DFT results

At the PBEsol level, Rh substituting for Co (site 3 of 6) in IrCo11 in P-6m2 (3.03% Rh) shows a density of states within about 0.4 eV of the Fermi level of 1.073 states/eV per atom, a spin polarisation near the Fermi level of -30.98 %, a net spin moment of the cell of 52.08 μB and a largest spin moment on one atom of 1.690 μB.